Computed values

Calculations on Bi$_{7}$RhSb$_{24}$S$_{48}$ (Cm, No. 8) with r²SCAN+rVV10 yield a calculated bandgap energy of 0.99 eV.
Calculations on Cd2SnSiN4 (Pmn21) with r2SCAN yield a B$_{0}$ of 157 GPa.
Calculations on the (103) facet of CuHg$_{2}$AlSe$_{4}$ (I$\bar{4}$, No. 82) with r2SCAN yield a surface formation energy of 0.37 J m-2.
With r2SCAN, we obtain for Sc$_{7}$W$_{12}$ReO$_{48}$ (P1, No. 1) (remark: the magnetic order is undecided) a net magnetic moment μ of 0.03 μB per atom.
With r²SCAN+rVV10, we obtain for Na3GdI6 (P21/c) a mean atomic volume of 36.5 A^3/atom.
With r2SCAN, we obtain for Ti$_{3}$N$_{2}$ (Immm, No. 71) a mass density of 5.03 g/cm3, an E$_{hull}$ (compound itself excluded from the hull) of 4 meV/atom, an E$_{coh}$ per atom of 6.40 eV/atom and a N(E$_{F}$) of 0.46 per eV per atom.
Calculations on trirutile-type Bi$_{2}$MgO$_{6}$ with r²SCANh yield an E$_{form}$ of -1.35 eV/atom.
Calculations on PbNiF$_{4}$ (P2$_{1}$/c, No. 14) with r2SCAN yield a maximum magnetic moment on an individual atom of 1.69 μB, a volume magnetization μ$_{0M}$ of 0.00 T and an energy advantage of parallel spin alignment over the best alternative arrangement of -44 meV per magnetic atom.
With HSE06, we obtain for GeSiS$_{3}$ (P2$_{1}$/c, No. 14) a calculated bandgap energy of 3.09 eV.
With r2SCAN, we obtain for ScTi$_{3}$As$_{2}$ (I4mm, No. 107) an E$_{form}$ of -1.01 eV/atom.
With r²SCAN+rVV10, we obtain for Mg$_{32}$Se$_{31}$ (Pm$\bar{3}$m, No. 221) (nonmagnetic calculation) a mean atomic volume of 20.5 A^3/atom.
Calculations on AgCuCdSiS$_{4}$ (Pc, No. 7) with r²SCAN+rVV10 yield an E$_{form}$ of -0.60 eV/atom.
Calculations on Li$_{3}$MnCr$_{2}$O$_{6}$ (P$\bar{1}$, No. 2) with r²SCAN+U yield a rigidity modulus of 77 GPa and an elastic modulus of 192 GPa.
With r2SCAN, we obtain for a neutral Co vacancy in Co3Ni2 (R-3m) a net magnetic moment of the vacancy supercell relative to the pristine supercell of -1.57 μB.
With r²SCAN+rVV10, we obtain for wolframite-type ScNbO4 (P2/c) a B$_{0}$ of 180 GPa.
Calculations on Sc$_{4}$C$_{2}$As (Cmcm, No. 63) with PBEsol yield a mean atomic volume of 15.7 A^3/atom.
Calculations on La$_{17}$Bi$_{6}$ScO$_{36}$ (P1, No. 1) with r²SCANh yield a mean atomic volume of 17.8 A^3/atom.
Calculations on (H$_{3}$O)MgZr$_{2}$(HSO$_{4}$)(SO$_{4}$)$_{5}$·3H$_{2}$O (P1, No. 1) with r²SCAN+rVV10 yield a mass density of 2.73 g/cm3, an E$_{hull}$ (compound itself excluded from the hull) of 36 meV/atom and an E$_{coh}$ per atom of 4.58 eV/atom.
Calculations on Ti$_{5}$Ir (Cmmm, No. 65) with r2SCAN yield a rigidity modulus of 52 GPa and an elastic modulus of 138 GPa.
With r2SCAN, we obtain for In3AsP2 (Cc) an E$_{form}$ of -0.38 eV/atom.
Calculations on the (411) surface of Tl3NbTe4 (I-43m) with r²SCAN+rVV10 yield a surface formation energy of 0.31 J m-2.
Calculations on the (110) surface of zinc-blende GaBi (F-43m) with r2SCAN (remark: on (110), next to Bi and Ga) yield a dissociative adsorption barrier of gas-phase H$_{2}$ (r2SCAN) of 1.132 eV, a r²SCAN co-adsorption energy of adjacent H$_{2}$ fragments of 0.44 eV and a transition-state (TS) energy for H$_{2}$ splitting at the r2SCAN level of 1.13 eV.
Calculations on a neutral Te vacancy (VTe) in Cs$_{2}$HgTe (Fm$\bar{3}$m, No. 225) (Te-rich growth conditions) with r²SCAN+rVV10 yield an E$_{form}$ of 3.64 eV.
With r2SCAN, we obtain for the (110) facet of Rh$_{3}$CuAl$_{2}$ (P4/mmm, No. 123) a molecular H$_{2}$O adsorption energy (DFT, r2SCAN) of -0.43 eV.
With r²SCAN+rVV10, we obtain for the (121) facet of LaNi$_{3}$B (Imma, No. 74) (nonmagnetic calculation) a surface formation energy of 1.85 J m-2.
With HSE06+D3, we obtain for AgIn$_{2}$AsSe$_{2}$ (I$\bar{4}$m2, No. 119) a calculated direct gap E$_{g}$^dir of 0.64 eV, a calculated E$_{g}$^SOC of 0.55 eV, a mass density of 5.83 g/cm3 and an E$_{hull}$ (compound itself excluded from the hull) of 14 meV/atom.
With r2SCAN, we obtain for the (116) facet of YCo$_{2}$B$_{2}$ (I4/mmm, No. 139) (nonmagnetic calculation) a work function of 3.68 eV.
With r2SCAN, we obtain for the (110) facet of Ba$_{7}$Sb$_{3}$O$_{2}$ (I4/mmm, No. 139) a work function of 2.06 eV.
Calculations on ordered Hf$_{0.25}$Zr$_{0.75}$O$_{2}$ (I$\bar{4}$2m, No. 121) with QSGW yield a calculated bandgap energy of 7.42 eV.
With r²SCAN+rVV10, we obtain for the ($\bar{1}$11) facet of CsGeTaS$_{5}$ (P$\bar{1}$, No. 2) a surface formation energy of 0.27 J m-2.
Calculations on Cu$_{2}$BeSnS$_{4}$ (I$\bar{4}$2m, No. 121) with r2SCAN yield a B$_{0}$ of 83 GPa.
Calculations on the (211) facet of Li$_{2}$Ga$_{3}$SbO$_{8}$ (P4$_{3}$32, No. 212) with r2SCAN yield a surface formation energy of 1.41 J m-2.